Relaxed structures from a DFT study of the ligand transfer F* + Hacac → acac* + HF, which hands acac to a top Hf atom (originally bonded to 6 F) on amorphous HfF4

They can include metastable forms and reference structures, such as a clean host or a free molecule. Learned potentials proposed many of the starting structures, and made any amorphous part.

A slab (C5F84H8Hf21O2), relaxed in r2SCAN+rVV10 with the first 41 atoms held:
120
Lattice="11.8 0 0 0 11.8 0 0 0 27.5" pbc="T T F"
F 5.717 9.584 6
F 1.492 7.548 6.907
F 9.397 2.659 7.144
F 1.214 11.111 7.293
F 5.964 4.958 7.647
F 2.848 3.16 7.697
F 9.274 11.02 7.718
F 5.382 11.571 7.737
F 3.58 6.214 7.822
F 3.494 8.928 7.803
Hf 5.394 9.531 7.841
F 5.854 7.575 8.051
F 11.416 1.073 8.326
F 5.754 2.096 8.572
F 0.294 3.442 8.555
F 7.288 9.639 8.612
F 8.407 6.707 8.658
Hf 2.073 7.484 8.687
Hf 10.201 2.698 8.822
F 10.072 4.825 8.817
F 11.653 7.276 8.796
F 3.118 0.094 8.944
F 1.584 5.478 9.087
Hf 5.205 5.897 9.073
Hf 1.021 11.507 9.11
F 1.482 9.423 9.271
Hf 2.189 3.504 9.42
Hf 8.826 10.73 9.517
Hf 5.036 0.693 9.615
F 9.318 0.978 9.594
F 9.474 8.8 9.646
Hf 9.971 6.732 9.745
F 4.931 10.3 9.732
F 11.016 10.793 9.744
F 8.427 3.249 9.844
F 3.878 7.447 9.807
F 1.375 1.622 9.867
F 7.02 11.754 9.894
F 3.743 4.77 10.005
F 3.712 2.307 10.123
F 6.196 4.356 10.172
F 6.267 6.868 10.518
F 10.863 2.743 10.868
F 1.628 7.369 10.873
F 10.917 5.309 10.986
F 1.716 11.219 11.124
F 6.051 1.957 11.168
F 1.329 3.727 11.311
F 8.659 6.648 11.313
F 11.037 7.728 11.3
F 4.134 0.252 11.496
Hf 7.371 3.443 11.546
F 7.371 8.96 11.45
F 9.027 11.056 11.587
F 8.428 1.678 12.043
F 11.323 0.329 12.122
F 9.189 4.099 12.239
F 6.876 5.232 12.367
Hf 11.382 3.977 12.471
Hf 6.969 7.356 12.451
F 2.239 9.218 12.519
F 4.911 7.222 12.618
F 0.764 5.67 12.694
Hf 0.762 7.728 12.681
Hf 2.835 11.143 12.798
F 11.472 9.49 12.889
F 4.577 10.099 12.882
Hf 9.701 0.483 13.099
F 2.422 1.35 13.155
F 10.6 2.337 13.438
F 4.258 4.515 13.358
F 6.808 3.005 13.49
F 2.518 6.955 13.632
F 4.684 1.646 13.821
F 1.217 3.402 13.755
F 10.958 7.109 13.789
F 8.527 7.311 13.761
F 6.651 8.955 13.849
F 6.527 11.667 13.937
F 9.411 10.476 14.033
F 1.263 11.017 14.086
F 10.765 4.731 14.235
Hf 3.138 2.954 14.36
F 6.209 6.459 14.423
Hf 4.23 6.351 14.504
F 8.421 1.257 14.637
F 0.95 8.537 14.722
F 10.926 0.249 14.8
F 8.298 4.957 14.774
F 3.631 11.148 14.79
F 4.261 8.465 14.899
Hf 11.335 9.999 14.947
Hf 5.441 10.169 14.878
Hf 6.44 1.767 15.051
F 2.846 4.81 15.214
Hf 9.606 6.295 15.264
F 4.967 3.158 15.56
F 10.128 8.566 15.594
F 2.534 2.1 15.918
F 5.622 0.265 16.106
O 11.373 6.296 16.43
F 4.413 6.378 16.385
H 10.109 1.64 16.527
F 7.359 2.593 16.528
F 6.192 9.563 16.492
H 8.885 3.725 16.556
O 9.695 4.264 16.682
F 8.564 6.829 16.746
F 0.12 10.405 16.701
C 10.736 3.559 17.136
C 0.365 5.566 17.084
H 1.813 7.123 17.106
C 0.131 4.186 17.334
C 10.489 2.131 17.426
H 11.398 1.627 17.742
H 2.431 5.543 17.675
C 1.575 6.214 17.655
H 0.935 3.602 17.755
H 9.722 2.029 18.199
H 1.346 6.495 18.689
